Relaxed structures from a DFT study of Cd on Ga's site at the Sb core of the 90° Shockley partial in GaSb (F-43m)

They can include metastable forms and reference structures, such as a clean host or a free molecule. Learned potentials proposed many of the starting structures, and made any amorphous part.

The defect in the dipole's cell (CdGa287Sb288, charge -1), relaxed in r2SCAN:
576
Lattice="21.2393 -21.3152 0.0118 23.7565 21.3152 -0.032 0 0 17.3492" pbc="T T T"
Sb 22.122 -18.206 0.016
Sb 16.978 -14.634 0.013
Ga 19.493 -13.743 0.022
Sb 11.865 -11.098 0.014
Sb 19.454 -11.082 0.023
Sb 21.982 -7.555 0.02
Sb 29.426 -7.568 -0.004
Ga 16.994 -6.653 0.01
Ga 24.488 -6.665 0.011
Ga 31.915 -6.705 0.015
Ga 9.305 -6.623 0.017
Sb 31.964 -4.054 0.014
Sb 9.215 -3.959 0.019
Sb 24.608 -4 0.004
Ga 4.148 -3.101 0.018
Ga 27.116 -3.102 -0.004
Sb 20.007 -0.441 -0.007
Ga 1.228 0.452 0.036
Sb 22.852 3.11 -0.005
Sb 38.351 3.065 0.006
Sb 15.519 3.233 -0.001
Ga 25.375 4.015 -0.006
Ga 40.849 4.022 -0.007
Ga 17.994 4.059 0
Sb 33.092 6.603 0.022
Sb 18.065 6.692 0.004
Sb 25.496 6.671 -0.003
Ga 35.623 7.522 -0.007
Ga 20.548 7.568 -0.004
Ga 28.018 7.55 0.001
Sb 13.127 10.181 -0.017
Sb 20.573 10.214 0.002
Sb 28.058 10.213 -0.002
Ga 15.608 11.047 0.026
Ga 23.058 11.112 -0.007
Ga 30.576 11.098 0.012
Sb 23.021 13.767 -0.01
Sb 30.555 13.767 -0.004
Ga 18.052 14.575 -0.016
Ga 25.513 14.659 -0.012
Sb 25.408 17.316 -0.019
Ga 20.401 18.186 -0.017
Sb 3.772 -0.448 0.099
Ga 8.603 0.427 0.079
Ga 33.068 3.91 0.068
Sb 15.581 13.683 0.067
Ga 34.463 -3.263 0.187
Ga 14.952 0.673 0.341
Sb 34.982 -0.684 0.693
Ga 12.662 0.66 1.339
Sb 37.62 -0.659 1.916
Sb 13.233 -3.864 2.003
Sb 11.88 3.151 2.023
Ga 23.269 -13.76 2.141
Sb 23.248 -11.136 2.101
Sb 30.628 -11.1 2.145
Ga 25.699 -10.223 2.14
Ga 13.179 -6.554 2.096
Ga 15.865 -3.05 2.143
Sb 31.1 -0.5 2.121
Sb 23.727 -0.438 2.148
Ga 26.277 0.464 2.092
Ga 42.512 0.476 2.14
Ga 7.031 4.055 2.12
Ga 14.289 4.146 2.132
Ga 9.415 7.588 2.095
Sb 21.652 17.291 2.15
Ga 24.12 18.198 2.148
Sb 18.39 -18.19 2.181
Ga 20.88 -17.278 2.184
Sb 20.76 -14.629 2.187
Sb 28.188 -14.623 2.154
Ga 15.652 -13.797 2.181
Sb 15.62 -11.109 2.155
Ga 33.125 -10.29 2.159
Ga 10.618 -10.164 2.193
Ga 18.144 -10.227 2.19
Sb 33.111 -7.664 2.164
Sb 25.706 -7.562 2.179
Sb 10.636 -7.467 2.18
Sb 18.225 -7.544 2.19
Ga 28.195 -6.682 2.161
Ga 20.749 -6.622 2.189
Sb 5.456 -3.968 2.195
Sb 20.856 -3.965 2.166
Sb 28.3 -4.021 2.164
Ga 38.001 -3.272 2.166
Ga 30.792 -3.159 2.185
Ga 23.391 -3.088 2.168
Ga 7.966 -3.023 2.231
Sb 16.416 -0.432 2.242
Ga 18.905 0.453 2.201
Sb 4.597 3.097 2.171
Sb 19.147 3.108 2.171
Sb 26.633 3.111 2.15
Ga 36.929 3.858 2.166
Ga 21.643 4.005 2.168
Ga 29.203 3.97 2.159
Sb 29.292 6.644 2.161
Sb 36.878 6.566 2.154
Sb 21.761 6.66 2.166
Sb 14.352 6.756 2.168
Ga 31.837 7.506 2.205
Ga 16.845 7.563 2.174
Ga 24.258 7.565 2.166
Sb 16.854 10.195 2.188
Sb 24.301 10.225 2.165
Sb 31.863 10.201 2.178
Ga 19.329 11.09 2.17
Ga 26.805 11.118 2.165
Sb 19.289 13.736 2.169
Sb 26.786 13.781 2.16
Ga 21.761 14.639 2.16
Ga 29.295 14.683 2.167
Sb 23.774 20.855 2.16
Ga 35.583 -6.817 2.276
Ga 5.085 0.458 2.251
Sb 34.282 3.008 2.29
Sb 35.558 -4.186 2.375
Sb 7.676 -0.36 2.416
Ga 33.545 0.443 2.609
Sb 12.673 -0.382 3.87
Ga 12.086 -2.978 4.226
Sb 41.225 -0.462 4.245
Ga 38.645 0.442 4.202
Ga 29.875 0.455 4.242
Ga 10.673 4.106 4.221
Sb 10.655 6.734 4.249
Sb 16.95 -14.68 4.343
Sb 24.475 -14.649 4.343
Ga 19.446 -13.762 4.344
Ga 26.953 -13.763 4.336
Sb 19.35 -11.133 4.343
Sb 26.895 -11.119 4.335
Ga 29.376 -10.26 4.318
Ga 14.39 -10.164 4.33
Cd 21.948 -10.214 4.341
Sb 29.375 -7.625 4.329
Sb 14.416 -7.468 4.303
Sb 21.997 -7.458 4.339
Ga 31.873 -6.854 4.332
Ga 24.483 -6.619 4.335
Sb 31.878 -4.236 4.329
Sb 24.627 -3.972 4.331
Ga 19.625 -3.079 4.349
Ga 27.122 -3.088 4.327
Sb 27.389 -0.439 4.303
Ga 1.249 0.466 4.328
Sb 15.438 3.099 4.276
Sb 22.867 3.108 4.332
Sb 38.304 3.081 4.32
Sb 8.206 3.226 4.323
Ga 17.922 3.988 4.333
Ga 25.392 4.009 4.323
Ga 40.826 3.987 4.308
Sb 18.034 6.641 4.34
Sb 25.513 6.674 4.327
Ga 20.522 7.535 4.333
Ga 35.627 7.507 4.336
Ga 13.127 7.598 4.334
Ga 28.035 7.564 4.326
Sb 13.12 10.221 4.339
Sb 20.559 10.187 4.333
Sb 28.084 10.237 4.327
Ga 23.043 11.096 4.334
Ga 30.607 11.145 4.337
Sb 23.009 13.751 4.329
Sb 30.62 13.833 4.328
Ga 18.051 14.598 4.347
Ga 25.499 14.644 4.326
Sb 25.385 17.298 4.318
Ga 20.408 18.203 4.314
Sb 22.13 -18.198 4.35
Ga 24.606 -17.293 4.351
Sb 11.875 -11.108 4.355
Ga 16.969 -6.616 4.353
Ga 9.39 -6.501 4.358
Sb 39.215 -4.07 4.362
Sb 17.052 -3.94 4.363
Sb 9.416 -3.791 4.359
Ga 4.114 -3.116 4.351
Sb 3.756 -0.458 4.352
Sb 19.989 -0.431 4.422
Ga 15.158 0.426 4.391
Ga 22.539 0.457 4.359
Sb 30.434 3.069 4.357
Sb 33.089 6.594 4.406
Ga 15.619 11.032 4.365
Sb 15.601 13.659 4.406
Ga 34.287 -3.291 4.541
Ga 33.054 3.899 4.466
Ga 8.791 0.66 4.689
Sb 33.8 -0.697 5.064
Ga 11.074 0.648 5.692
Sb 31.149 -0.671 6.26
Sb 37.662 -0.508 6.438
Ga 42.492 0.459 6.42
Sb 11.82 3.138 6.369
Ga 9.426 7.572 6.439
Sb 18.363 -18.203 6.512
Ga 20.86 -17.293 6.516
Sb 20.746 -14.641 6.509
Sb 28.187 -14.614 6.519
Ga 23.259 -13.776 6.547
Ga 15.7 -13.744 6.51
Sb 15.643 -11.074 6.512
Sb 30.632 -11.106 6.483
Ga 33.116 -10.255 6.518
Ga 10.618 -10.17 6.524
Ga 18.163 -10.216 6.501
Ga 25.688 -10.24 6.532
Sb 25.687 -7.581 6.497
Sb 33.106 -7.629 6.528
Sb 10.636 -7.474 6.523
Sb 18.243 -7.544 6.5
Ga 28.176 -6.719 6.5
Ga 13.175 -6.558 6.493
Ga 20.763 -6.62 6.496
Sb 28.251 -4.072 6.501
Sb 5.43 -4.003 6.509
Sb 20.87 -3.969 6.52
Sb 13.221 -3.865 6.483
Ga 30.739 -3.274 6.478
Ga 37.959 -3.171 6.511
Ga 7.926 -3.051 6.506
Ga 23.404 -3.094 6.502
Sb 23.752 -0.445 6.518
Ga 26.258 0.482 6.494
Sb 4.597 3.111 6.508
Sb 19.124 3.097 6.506
Sb 26.614 3.125 6.504
Ga 14.305 4.002 6.46
Ga 21.634 3.991 6.497
Ga 29.165 4.007 6.496
Ga 37.034 3.986 6.528
Ga 7.042 4.067 6.52
Sb 14.33 6.652 6.481
Sb 21.755 6.652 6.5
Sb 29.277 6.671 6.506
Sb 36.945 6.654 6.504
Ga 16.814 7.526 6.508
Ga 24.257 7.549 6.496
Ga 31.814 7.545 6.542
Sb 16.842 10.168 6.531
Sb 24.298 10.209 6.498
Sb 31.854 10.226 6.516
Ga 19.323 11.06 6.502
Ga 26.803 11.099 6.497
Sb 19.297 13.706 6.499
Sb 26.774 13.76 6.492
Ga 21.76 14.646 6.495
Ga 29.28 14.654 6.491
Sb 21.655 17.303 6.487
Ga 24.127 18.209 6.486
Sb 23.801 20.87 6.463
Sb 23.236 -11.151 6.585
Ga 35.591 -6.805 6.579
Sb 35.564 -4.174 6.648
Ga 15.818 -3.009 6.554
Sb 7.337 -0.437 6.612
Ga 4.858 0.452 6.556
Ga 18.677 0.456 6.582
Sb 34.514 3.06 6.638
Sb 16.075 -0.348 6.738
Ga 35.234 0.488 6.945
Sb 11.074 -0.415 8.201
Ga 30.132 0.448 8.543
Sb 14.448 -7.518 8.641
Ga 11.715 -3.007 8.552
Sb 27.548 -0.459 8.595
Sb 41.386 -0.465 8.627
Ga 38.902 0.437 8.554
Sb 30.467 3.091 8.637
Ga 10.688 4.084 8.557
Sb 10.649 6.711 8.605
Ga 13.132 7.554 8.646
Sb 22.122 -18.207 8.685
Ga 24.607 -17.329 8.698
Sb 24.503 -14.685 8.699
Sb 16.978 -14.634 8.683
Ga 19.492 -13.743 8.681
Ga 26.959 -13.723 8.681
Sb 11.864 -11.099 8.703
Sb 19.453 -11.082 8.673
Sb 26.953 -11.08 8.688
Ga 14.384 -10.197 8.678
Ga 21.982 -10.226 8.694
Ga 29.434 -10.214 8.665
Sb 21.982 -7.555 8.669
Sb 29.426 -7.567 8.667
Ga 16.994 -6.653 8.666
Ga 24.488 -6.665 8.669
Ga 31.915 -6.705 8.69
Ga 9.305 -6.623 8.692
Sb 31.965 -4.053 8.689
Sb 39.207 -4.1 8.655
Sb 9.215 -3.959 8.692
Sb 17.107 -3.987 8.671
Sb 24.608 -4 8.674
Ga 4.148 -3.101 8.691
Ga 19.651 -3.084 8.686
Ga 27.116 -3.102 8.666
Sb 20.007 -0.441 8.684
Ga 1.229 0.452 8.709
Ga 22.523 0.463 8.661
Sb 8.271 3.104 8.657
Sb 22.852 3.11 8.673
Sb 38.351 3.064 8.68
Sb 15.519 3.233 8.672
Ga 33.068 3.909 8.746
Ga 25.375 4.015 8.672
Ga 40.849 4.022 8.663
Ga 17.994 4.059 8.674
Sb 33.092 6.603 8.7
Sb 18.065 6.691 8.677
Sb 25.496 6.671 8.673
Ga 35.623 7.521 8.671
Ga 20.548 7.568 8.67
Ga 28.018 7.55 8.677
Sb 13.127 10.181 8.654
Sb 20.573 10.214 8.674
Sb 28.058 10.213 8.673
Ga 15.608 11.047 8.697
Ga 23.058 11.112 8.666
Ga 30.576 11.098 8.687
Sb 15.581 13.683 8.74
Sb 23.021 13.767 8.664
Sb 30.555 13.767 8.67
Ga 18.052 14.575 8.659
Ga 25.513 14.659 8.662
Sb 25.408 17.315 8.655
Ga 20.401 18.186 8.658
Sb 3.773 -0.448 8.774
Ga 8.602 0.427 8.752
Ga 34.463 -3.262 8.863
Ga 14.952 0.672 9.014
Sb 34.983 -0.683 9.37
Ga 12.662 0.659 10.011
Sb 37.622 -0.653 10.595
Sb 13.23 -3.862 10.678
Sb 11.882 3.151 10.695
Sb 20.757 -14.638 10.849
Sb 28.197 -14.628 10.829
Ga 23.255 -13.76 10.849
Sb 15.653 -11.105 10.845
Sb 30.646 -11.104 10.825
Ga 33.139 -10.29 10.837
Ga 18.186 -10.214 10.846
Ga 25.698 -10.211 10.846
Sb 33.114 -7.663 10.838
Sb 25.712 -7.556 10.841
Ga 20.749 -6.665 10.842
Ga 28.205 -6.68 10.835
Ga 13.178 -6.551 10.769
Sb 28.299 -4.022 10.836
Ga 38.003 -3.268 10.843
Ga 23.392 -3.097 10.84
Ga 15.862 -3.049 10.817
Sb 31.1 -0.5 10.796
Sb 23.726 -0.445 10.825
Ga 26.276 0.459 10.767
Ga 42.513 0.477 10.814
Sb 19.145 3.114 10.849
Sb 26.632 3.106 10.826
Ga 36.935 3.861 10.842
Ga 7.037 4.049 10.797
Ga 21.642 4.006 10.844
Ga 29.202 3.967 10.835
Ga 14.29 4.146 10.805
Sb 29.29 6.642 10.837
Sb 36.885 6.57 10.831
Sb 21.76 6.661 10.841
Sb 14.354 6.756 10.84
Ga 9.423 7.584 10.772
Ga 16.846 7.565 10.846
Ga 24.257 7.566 10.841
Sb 24.299 10.225 10.839
Ga 19.331 11.09 10.843
Ga 26.803 11.118 10.839
Sb 19.289 13.736 10.843
Sb 26.785 13.78 10.835
Ga 21.762 14.639 10.834
Ga 29.294 14.682 10.841
Sb 21.652 17.291 10.824
Ga 24.121 18.197 10.822
Sb 23.774 20.854 10.834
Sb 18.392 -18.188 10.853
Ga 20.885 -17.289 10.856
Ga 15.662 -13.793 10.853
Sb 23.207 -11.104 10.863
Ga 10.613 -10.164 10.873
Sb 10.635 -7.467 10.856
Sb 18.217 -7.538 10.859
Sb 5.456 -3.97 10.868
Sb 20.865 -3.996 10.857
Ga 30.792 -3.159 10.861
Ga 7.966 -3.026 10.905
Sb 16.415 -0.431 10.918
Ga 5.09 0.446 10.928
Ga 18.902 0.46 10.883
Sb 4.605 3.083 10.851
Ga 31.835 7.505 10.881
Sb 16.857 10.196 10.859
Sb 31.859 10.2 10.857
Ga 35.586 -6.815 10.95
Sb 34.286 3.009 10.967
Sb 35.56 -4.185 11.051
Sb 7.68 -0.364 11.09
Ga 33.545 0.444 11.285
Sb 12.671 -0.382 12.544
Ga 12.083 -2.977 12.901
Sb 41.228 -0.461 12.919
Ga 29.868 0.446 12.916
Ga 38.654 0.455 12.877
Ga 10.679 4.101 12.895
Sb 10.664 6.729 12.923
Sb 22.132 -18.203 13.025
Ga 24.611 -17.311 13.026
Sb 24.487 -14.663 13.018
Sb 16.975 -14.647 13.018
Ga 19.491 -13.759 13.019
Ga 26.965 -13.772 13.011
Sb 11.881 -11.107 13.029
Sb 19.45 -11.098 13.017
Sb 26.916 -11.125 13.01
Ga 29.396 -10.258 12.993
Ga 14.398 -10.162 13.005
Ga 21.964 -10.22 13.015
Sb 21.987 -7.558 13.014
Sb 29.38 -7.625 13.004
Sb 14.415 -7.467 12.978
Ga 31.879 -6.853 13.007
Ga 24.491 -6.665 13.011
Ga 16.966 -6.613 13.028
Ga 9.389 -6.501 13.032
Sb 31.879 -4.236 13.004
Sb 39.218 -4.069 13.036
Sb 24.606 -4.006 13.006
Sb 17.05 -3.938 13.038
Sb 9.415 -3.792 13.034
Ga 4.114 -3.123 13.025
Ga 19.625 -3.087 13.023
Ga 27.109 -3.113 13.002
Sb 3.756 -0.467 13.026
Sb 27.381 -0.456 12.977
Ga 1.25 0.46 13.003
Ga 22.538 0.454 13.033
Sb 15.437 3.1 12.95
Sb 22.865 3.106 13.007
Sb 30.431 3.062 13.032
Sb 38.321 3.099 12.995
Sb 8.213 3.221 12.997
Ga 17.918 3.995 13.008
Ga 25.39 4.007 12.998
Ga 40.847 4.009 12.983
Sb 18.032 6.647 13.014
Sb 25.51 6.672 13.001
Ga 20.521 7.537 13.007
Ga 35.629 7.508 13.011
Ga 13.133 7.598 13.009
Ga 28.033 7.563 13.001
Sb 13.134 10.22 13.014
Sb 20.558 10.188 13.007
Sb 28.079 10.236 13.002
Ga 15.629 11.034 13.04
Ga 23.042 11.096 13.008
Ga 30.6 11.145 13.012
Sb 23.008 13.751 13.004
Sb 30.619 13.833 13.003
Ga 18.053 14.599 13.021
Ga 25.499 14.642 13
Sb 25.384 17.296 12.993
Ga 20.41 18.204 12.988
Sb 19.989 -0.437 13.097
Ga 15.155 0.427 13.065
Ga 33.053 3.897 13.141
Sb 33.09 6.593 13.081
Sb 15.604 13.66 13.081
Ga 34.287 -3.29 13.216
Ga 8.793 0.655 13.365
Sb 33.799 -0.696 13.74
Ga 11.075 0.645 14.369
Sb 31.148 -0.672 14.936
Sb 11.822 3.135 15.046
Sb 37.665 -0.502 15.108
Ga 42.493 0.461 15.095
Ga 14.306 4.002 15.136
Ga 9.434 7.568 15.111
Sb 23.801 20.87 15.138
Sb 18.364 -18.201 15.189
Ga 20.865 -17.304 15.193
Sb 20.744 -14.649 15.196
Sb 28.196 -14.62 15.193
Ga 23.246 -13.772 15.189
Ga 15.709 -13.741 15.188
Sb 15.677 -11.071 15.171
Sb 23.195 -11.115 15.17
Sb 30.651 -11.11 15.151
Ga 33.131 -10.254 15.19
Ga 10.613 -10.17 15.193
Ga 18.207 -10.203 15.193
Ga 25.686 -10.228 15.176
Sb 25.694 -7.576 15.184
Sb 33.11 -7.628 15.204
Sb 10.635 -7.474 15.197
Sb 18.235 -7.538 15.181
Ga 20.763 -6.664 15.192
Ga 28.187 -6.718 15.176
Ga 13.174 -6.556 15.168
Sb 28.25 -4.072 15.178
Sb 5.43 -4.005 15.185
Sb 20.878 -4.001 15.178
Sb 13.218 -3.864 15.156
Ga 30.738 -3.274 15.153
Ga 37.961 -3.167 15.184
Ga 7.927 -3.054 15.182
Ga 23.405 -3.104 15.179
Ga 15.814 -3.008 15.23
Sb 23.751 -0.453 15.19
Ga 4.861 0.44 15.229
Ga 26.257 0.477 15.168
Sb 4.606 3.096 15.177
Sb 19.122 3.102 15.177
Sb 26.613 3.121 15.177
Ga 21.633 3.992 15.17
Ga 29.163 4.005 15.17
Ga 37.041 3.991 15.202
Ga 7.048 4.061 15.193
Sb 14.332 6.652 15.158
Sb 21.754 6.653 15.175
Sb 29.275 6.669 15.179
Sb 36.952 6.659 15.177
Ga 16.815 7.528 15.185
Ga 24.256 7.55 15.17
Ga 31.812 7.545 15.215
Sb 16.845 10.169 15.209
Sb 24.296 10.209 15.173
Sb 31.85 10.225 15.187
Ga 19.325 11.061 15.178
Ga 26.8 11.098 15.172
Sb 19.298 13.706 15.174
Sb 26.773 13.759 15.167
Ga 21.761 14.646 15.17
Ga 29.28 14.653 15.166
Sb 21.656 17.304 15.162
Ga 24.128 18.209 15.161
Ga 35.594 -6.803 15.253
Sb 35.567 -4.172 15.322
Sb 7.34 -0.441 15.288
Ga 18.673 0.462 15.25
Sb 34.519 3.063 15.311
Sb 16.073 -0.347 15.412
Ga 35.236 0.49 15.619
Sb 11.074 -0.416 16.879
Ga 11.715 -3.008 17.229
Ga 30.132 0.448 17.218
Ga 38.902 0.438 17.229
Ga 10.688 4.084 17.233
Ga 24.608 -17.329 17.349
Sb 24.503 -14.685 17.342
Ga 26.959 -13.723 17.347
Sb 26.954 -11.08 17.334
Ga 14.385 -10.197 17.334
Ga 21.983 -10.226 17.345
Ga 29.435 -10.214 17.315
Sb 14.448 -7.518 17.313
Sb 39.207 -4.101 17.328
Sb 17.107 -3.987 17.342
Ga 19.651 -3.085 17.339
Sb 27.548 -0.459 17.27
Sb 41.386 -0.465 17.301
Ga 22.523 0.464 17.33
Sb 8.271 3.104 17.334
Sb 30.468 3.091 17.31
Sb 10.649 6.711 17.282
Ga 13.132 7.553 17.322
